- α-cristobalite SiO2(101) with 4.9 Q3 silanols (single Si-OH) per nm², reaction O-Hf(NEt2)3* + H2O + H2O → O-Hf(NEt2)2(OH)* + HNEt2 + H2O (co-reactant's ligand exchange; following O-H* + Hf(NEt2)4 → O-Hf(NEt2)3* + HNEt2; the grafted Hf is bonded to one O and one OH of the surface), periodic surface cell, 1.63 nm²: rev-vdW-DF2//r²SCAN+rVV10 (remark: not checked against measurements) co-adsorption energy of both molecules before reaction (negative if bound) -1.10 eV, reaction energy (from the separated reactants to the separated products, at the best site found) -0.57 eV
- (100)-oriented Si0.5Ge0.5 with every surface dimer passivated as Si–OH and Ge–H, on alternate sides of the dimer row, etch step (*Ge)(*GeH)(*Si)Si(OH) + HF(g) + H2O(g) → (*Ge)(*GeH)(*Si)SiF + H2O(g) + H2O(g) (HF replacing OH, with H2O as the proton's relay), initial d(Si–O) = 1.66 Å, d(Si–Si) = 2.36 Å, d(Si–Ge) = 2.40 and 2.47 Å at the reacting Si, 1.66 Å bond cleaved, 1.22 nm² supercell: HSE06-D3(BJ)//r²SCAN+rVV10 with a ωB97M-V cluster correction (remark: not checked against measurements; one random arrangement of the alloy) co-adsorption energy of both molecules before reaction (negative if bound) -1.18 eV, reaction energy (from the separated reactants to the separated products) -0.39 eV, reaction energy (from the separated reactants to the adsorbed products, before desorption) -1.16 eV, desorption energy of both gaseous products 0.77 eV
- Si(110), with one H on each top Si atom, etch step (*Si)(*SiH)2SiH + HF(g) + H2O(g) → (*SiH)2SiHF + *SiH + H2O(g) (HF breaking the Si-Si back bond, with H2O as the proton's relay), 1.25 nm² cell: HSE06-D3(BJ)//r²SCAN+rVV10 (remark: not checked against measurements) co-adsorption energy of both molecules before reaction (negative if bound) -0.65 eV, reaction energy (from the separated reactants to the separated products) -0.42 eV, reaction energy (from the separated reactants to the separated products, at the best site found) -0.50 eV, reaction energy (from the separated reactants to the adsorbed products, before desorption) -0.63 eV, desorption energy of the gaseous product 0.21 eV
- Ge(100)-(2×1):H with one H per dimer atom, etch step (*Ge)2(*GeH)GeF + HF(g) + HF(g) → (*Ge)2GeF2 + *GeH2 + HF(g) (HF breaking the Ge-Ge dimer bond, with a second HF as the proton's relay), supercell cross-section 1.28 nm²: rev-vdW-DF2//r²SCAN+rVV10 (remark: not checked against measurements) co-adsorption energy of both molecules before reaction (negative if bound) -0.88 eV, reaction energy (from the separated reactants to the separated products) -0.54 eV, reaction energy (from the separated reactants to the adsorbed products, before desorption) -0.96 eV, desorption energy of the gaseous product 0.42 eV
- F-terminated m-HfO2(-111) (18.3 F nm⁻²), etch step *HfF5 + *O + HF(g) + H2O(g) → *HfF5-F + *O-H + H2O(g) (HF splitting its H-F bond over HfF5 and O, with H2O as the proton's relay), 1.31 nm^2 surface supercell: r²SCAN+rVV10 (remark: not checked against measurements; the surface is metastable, as it has a lower form) co-adsorption energy of both molecules before reaction (negative if bound) -1.86 eV
- amorphous Si3N4 with 4.3 NH2 and 4.3 NH per nm², etch step (*N)3Si(NH2) + HF(g) + HF(g) → (*N)2SiF(NH2) + *NH + HF(g) (HF breaking the Si-N back bond, with a second HF as the proton's relay), at a site where one Si atom starts bonded to N at 1.73, N at 1.73, N at 1.79, N at 1.79 Å, 1.16 nm² cell: r²SCAN+rVV10 (remark: not checked against measurements; one patch of a glass that a learned potential made; one site of one small amorphous model; the surface is metastable, as it has a lower form) co-adsorption energy of both molecules before reaction (negative if bound) -1.76 eV, reaction energy (from the separated reactants to the separated products, at the best site found) -2.15 eV
- AlN(10-10) with NH2 on every surface Al and H on every surface N, one per atom, reaction N-AlMe(OiPr)* + NH3 + NH3 → N-Al(NH2)(OiPr)* + CH4 + NH3 (co-reactant's ligand exchange; following N-H* + AlMe2(OiPr) → N-AlMe(OiPr)* + CH4; the grafted Al is bonded to one N and one NH2 of the surface), periodic surface cell, 0.93 nm²: HSE06-D3(BJ)//r²SCAN+rVV10 (remark: not checked against measurements) co-adsorption energy of both molecules before reaction (negative if bound) -0.91 eV, reaction energy (from the separated reactants to the separated products) -0.15 eV, reaction energy (from the separated reactants to the separated products, at the best site found) -1.05 eV, reaction energy (from the separated reactants to the adsorbed products, before desorption) -0.86 eV, desorption energy of both gaseous products 0.71 eV
- hydroxylated anatase TiO2(001) bearing 4.7 terminal OH groups per nm², etch step *Ti + *OH + HCl(g) + H2O(g) → *Ti-Cl + H2O(g) + H2O(g) (HCl turning OH into H2O, with H2O as the proton's relay), 1.28 nm^2 surface supercell: rev-vdW-DF2//r²SCAN+rVV10 (remark: not checked against measurements) co-adsorption energy of both molecules before reaction (negative if bound) -1.10 eV, reaction energy (from the separated reactants to the separated products) -0.05 eV, reaction energy (from the separated reactants to the adsorbed products, before desorption) -1.35 eV, desorption energy of both gaseous products 1.30 eV
- amorphous Si2N2O surface with 1.7 NH2/nm², 3.4 OH/nm² and 3.4 NH/nm², etch step (*N)(*O)2Si(NH2) + HF(g) + H2O(g) → (*N)(*O)2SiF + H2O(g) + NH3(g) (HF replacing NH2, with H2O as the proton's relay), at the silicon atom that originally has 1.63 and 1.64 Å Si-O bonds and 1.71 and 1.72 Å Si-N bonds, losing the 1.71 Å bond, 1.18 nm² per cell: HSE06-D3(BJ)//r²SCAN+rVV10 (remark: not checked against measurements; one patch of a glass that a learned potential made; one site of one small amorphous model; the surface is metastable, as it has a lower form) co-adsorption energy of both molecules before reaction (negative if bound) -1.38 eV